- TiRuIrPt in Pmmm: MACE-MPA-0 (machine-learned potential) bulk modulus B 266 GPa
- TiPtGe in P-6m2: GGA-PBEsol bulk resistivity × MFP, directional mean 23.39 10⁻¹⁶ Ω m², in-plane ρλ product 29.37 10⁻¹⁶ Ω m², out-of-plane (c-axis) ρλ product 16.63 10⁻¹⁶ Ω m², Poisson's ratio ν$_H$ in the Hill approximation 0.331, longitudinal sound velocity v$_l$ (polycrystalline) 4.922 km/s, transverse acoustic velocity v$_T$ in polycrystalline form 2.474 km/s
- Cu2Pb3Se2Te3 in R3m: r2SCAN meta-GGA density of states N(E) averaged over approximately E$_F$ ± 0.2 eV 0.515 states/eV per atom
- TiNb$_2$Ru$_3$ in P4/mmm: r2SCAN meta-GGA density 9.718 g/cm3, average nearest-neighbor distance ⟨d$_{NN}$⟩ 2.693 Å, lattice parameter along the a axis 3.070 Å, length of lattice vector c 9.734 Å, mean bond length between the Nb site and its 14 nearest neighbours 2.912 Å
- Cd$_2$MgSeTe$_2$ in Imm2: GGA-PBEsol ΔE$_f$ -0.61 eV/atom
- VMnIrNi in Pmmm, under uniaxial strain of +1% in the [100] direction: r2SCAN meta-GGA (remark: doubtful) cell volume per atom 12.8 A^3/atom
- ZnSnF$_6$ in R-3, ε$_{biax}$ = -3% in the (0001) plane: r2SCAN meta-GGA strain along the (0001) plane normal 1.917 %
- Pb$_3$Sn$_2$S$_4$Se in R3m: HISS calculated min. direct gap 0.497 eV